Calculated properties

According to DFT (PBEsol), TaNbW6 (P4/mmm) has a lowest ω_opt(Γ) (< 0 if imaginary) of 130.3 cm-1.